CH3N(CH2)CH2CHN(CH3)CH3 on the mixed cobalt/silicon-terminated CoSi (100) surface | rev-vdW-DF2 | shortest C–Co bond length between adsorbate and surface: 1.97 Å | shortest N–Co bond length between adsorbate and surface: 2.03 Å | shortest C–Si bond length between adsorbate and surface: 1.95 Å | longest C-N bond length in the adsorbate: 1.52 Å | intra-adsorbate C–C bond length: 1.52 Å
CCCHCO* on Co(0001) | rev-vdW-DF2 | shortest C–Co bond length between adsorbate and surface: 1.85 Å | shortest O–Co bond length between adsorbate and surface: 1.99 Å | maximum C–C bond distance in the adsorbate: 1.44 Å | d_C–H of the adsorbed species: 1.10 Å | d_C–O of the adsorbed species: 1.29 Å
CHNC(CH3)NC on the mixed aluminum/cobalt-terminated CoAl (110) surface | rev-vdW-DF2 | shortest C–Co bond length between adsorbate and surface: 1.77 Å | shortest C–Al bond length between adsorbate and surface: 2.44 Å | shortest N–Co bond length between adsorbate and surface: 1.92 Å | longest C-N bond length in the adsorbate: 1.37 Å | intra-adsorbate C–C bond length: 1.49 Å